Ir2RhMn in P4/mmm, tetragonal by DFT-r2SCAN → states at the Fermi level 0.94 per eV per atom
MgZn2Mn3O8 in P1 by r2SCAN+U → volume 10.4 Å³ per atom
NpKGeBr6 in P-31c, trigonal by r2SCAN+rVV10 → electron density of states mass 18 m_e, effective density of conduction states at 300 K 1.9e+21 per cm³, distance to the next conduction band of its spin 0.00 eV, distance to the conduction bottom of the other spin 0.75 eV, hole density of states mass 19 m_e, effective density of valence states at 300 K 2e+21 per cm³
In5CaS8 in F-43m, cubic by r2SCAN+rVV10 → volume 24.2 Å³ per atom
ordered In0.25Ga1.75O3 in P-1, triclinic by DFT-r2SCAN → electrons per atom (filled shells, Ga 4p) 0.7, band centre from the valence band top (filled shells, Ga 4p) -3.38 eV, electrons per atom (filled shells, O 2p) 4.9, band centre from the valence band top (filled shells, O 2p) -2.33 eV
RhNi6Fe in P-6m2, hexagonal by DFT-r2SCAN → colour CIELAB (L*) 87, colour CIELAB (a*) -1, colour CIELAB (b*) 2, colour CIELAB (C*) 3
Sn2Pd3S2 in I213, cubic by DFT-r2SCAN → mean Bader basin volume (Pd) 18.5 Å³, mean Bader basin volume (Sn) 21.3 Å³, mean Bader basin volume (S) 20.4 Å³
LaAgPoS in R-3m by r2SCAN+rVV10 → mean Bader charge (La) 1.84 e, mean Bader charge (Ag) 0.13 e, mean Bader charge (Po) -0.70 e, mean Bader charge (S) -1.27 e
C4H6N7NaO2 in P21/c, monoclinic by r2SCAN+rVV10 → energy above hull 222 meV/atom, cohesive energy 4.56 eV/atom, density 1.84 g/cm³
Ti9Se2 in Pbam, orthorhombic by DFT-r2SCAN → net moment 0.00 μB per atom
CuSbAsTe in R-3m by r2SCAN+rVV10 → field gradient Vzz (Te) -6.15 ×10²¹ V/m², field gradient's asymmetry (Te) 0.00
Pd2CuBaF8 in P-1, triclinic by DFT-r2SCAN → elastic constant (C11) 84.3 GPa, elastic constant (C12) 49.4 GPa, elastic constant (C13) 55.6 GPa, elastic constant (C22) 75.8 GPa, elastic constant (C23) 44.4 GPa, elastic constant (C33) 75.2 GPa
MgCa4Sr3 in P4/mmm, tetragonal by DFT-r2SCAN → field gradient Vzz (Mg) 0.09 ×10²¹ V/m², field gradient's asymmetry (Mg) 0.00, quadrupole coupling size (Mg) 0.443 MHz, highest NQR line (Mg) 0.133 MHz
Cs2CeB2O6 in R-3m, rhombohedral by r2SCAN shifted to the HSE06 gap → onset of direct absorption at 1 per μm 3.28 eV, calculated onset above band gap 0.20 eV, onset of direct absorption at 10 per μm 3.81 eV, direct absorption at 589 nm 0.00 per μm, efficiency of an ideal solar cell 0.5 μm thick by direct absorption 2.2 %
Mg2PdSn in P4/mmm by DFT-r2SCAN → interband ε2 (0.5 eV) 32, interband ε2 (0.75 eV) 42, interband ε2 (1 eV) 50, interband ε2 (1.25 eV) 48, interband ε2 (1.5 eV) 28, interband ε2 (2 eV) 8.5
C12H10ClIN2 in P-1 by r2SCAN+rVV10 → mean Bader charge (C) 0.14 e, mean Bader charge (H) 0.11 e, mean Bader charge (N) -0.90 e, mean Bader charge (I) -0.72 e, mean Bader charge (Cl) -0.24 e
Mo2VSe2S4 in P3m1, trigonal by r2SCAN+rVV10 shifted to the HSE06 gap → refractive index at long wavelengths 3.52, electronic permittivity 12.4, refractive index at 589 nm 4.24, birefringence at long wavelengths 0.876, birefringence at 589 nm 1.435, onset of direct absorption at 1 per μm 1.38 eV
YBiFe6B8O24 in P2, monoclinic by r2SCAN+U → mean Bader basin volume (Y) 12.8 Å³, mean Bader basin volume (Bi) 17.1 Å³, mean Bader basin volume (Fe) 7.6 Å³, mean Bader basin volume (B) 1.5 Å³, mean Bader basin volume (O) 13.2 Å³
AlGa2RhSc3Ge2 in Amm2, orthorhombic by DFT-r2SCAN → plasma frequency 2.73 eV, rms Fermi velocity 4.19 ×10⁵ m/s, resistivity times mean free path 28.9 ×10⁻¹⁶ Ω m², lowest plasma frequency 2.66 eV, highest plasma frequency 2.88 eV, resistivity times mean free path along best axis 22.8 ×10⁻¹⁶ Ω m²
Al2Cu4Pd in I4/mmm, tetragonal by DFT-r2SCAN → states at the Fermi level per eV per atom of its element (Pd 4d) 0.19, states at the Fermi level per eV per atom of its element (Cu 3d) 0.10, states at the Fermi level per eV per atom of its element (Al 3p) 0.32
Pd3EuB in Pm-3m, cubic by DFT-r2SCAN → reflectance (450 nm) 43 %, reflectance (550 nm) 55 %, reflectance (633 nm) 46 %, reflectance (650 nm) 44 %
AgCa2SbS4 in Fmm2, orthorhombic by DFT-r2SCAN → mean Bader basin volume (Ag) 20.6 Å³, mean Bader basin volume (Ca) 13.3 Å³, mean Bader basin volume (Sb) 21.4 Å³, mean Bader basin volume (S) 28.6 Å³
SrSnSiO5 in C2/c by DFT-r2SCAN → gap slope with pressure 70.5 meV/GPa, calculated gap slope with log volume -8.77 eV, calculated least direct gap slope with log volume -8.46 eV, hydrostatic bulk modulus 124 GPa
Rh4SiSb3 in Pm by DFT-r2SCAN → elastic constant (C46) 3.3 GPa